Computed values

compound & symmetry & functional & result \\
\hline
BaMgPtAl & R3m, #160 & r²SCAN & magnitude of the Mg quadrupole coupling constant 14.2 MHz; highest pure quadrupole resonance frequency of magnesium 4.26 MHz; principal component of the electric field gradient at the aluminum site 4.83 ×10²¹ V/m²; EFG asymmetry parameter η at the Al site 0.00; magnitude of the Al quadrupole coupling constant 17.1 MHz; highest pure quadrupole resonance frequency of aluminum 5.13 MHz \\
NaHgAsO$_{4}$ & Cmcm, #63 & r²SCAN & magnitude of the As quadrupole coupling constant 43.2 MHz; highest pure quadrupole resonance frequency of arsenic 24.7 MHz \\